First-principles data

With PBEsol, we obtain for the point defect Cl<sub>F</sub> (next to 1 Mg and 2 Mn) in MnMgF<sub>4</sub> in No. 14 (1/24 substitution) a net spin magnetic moment per cell of 0.000 Bohr magnetons and a highest spin moment of any atom of 4.333 Bohr magnetons.
With mBEEF, we obtain for the point defect Va<sub>Zn</sub>[0] (site 3 of 8) in ordered ZnS<sub>0.625</sub>Se<sub>0.125</sub>Te<sub>0.25</sub> in No. 156 (48-atom supercell) (remark: doubtful) a net spin magnetic moment per cell of 0.250 Bohr magnetons and a highest spin moment of any atom of 0.151 Bohr magnetons.
Calculations on the point defect Va<sub>As</sub>[0] (next to 2 Ga and 2 In) in ordered In<sub>0.375</sub>Ga<sub>0.625</sub>P<sub>0.625</sub>As<sub>0.375</sub> in No. 25 (32-atom supercell) with r2SCAN (remark: doubtful) yield a net spin magnetic moment per cell of 0.333 Bohr magnetons and a highest spin moment of any atom of 0.034 Bohr magnetons.
Calculations on the point defect Va<sub>Sr</sub>[0] in TaSrNO<sub>2</sub> in No. 99 (30-atom supercell) with PBEsol (remark: doubtful: the moment doesn't fit the electron count, so bands are partly filled on this k-mesh) yield a net spin magnetic moment per cell of 1.258 Bohr magnetons and a highest spin moment of any atom of 0.182 Bohr magnetons.
With r2SCAN, we obtain for a neutral N interstitial in Y3Sc2InN6 in P-3m1 (36-atom cell) a net spin magnetic moment per cell of 1 Bohr magnetons and a highest spin moment of any atom of 0.166 Bohr magnetons.
Calculations on the point defect Ga<sub>Nb</sub> in rhombohedral potassium metaniobate in No. 160 (1/9 substitution) with r2SCAN+rVV10 yield a net spin magnetic moment per cell of 2 Bohr magnetons and a highest spin moment of any atom of 0.108 Bohr magnetons.
Calculations on the point defect La<sub>Gd</sub> in M-type gadolinium orthotantalate (1/4 substitution) with SOGGA yield a net spin magnetic moment per cell of 21 Bohr magnetons and a highest spin moment of any atom of 6.788 Bohr magnetons.
Calculations on the point defect Cu<sub>Co</sub> in CoBa<sub>2</sub>Si<sub>2</sub>O<sub>7</sub> in No. 113 (1/4 substitution) with PBEsol yield a net spin magnetic moment per cell of 10 Bohr magnetons and a highest spin moment of any atom of 2.523 Bohr magnetons.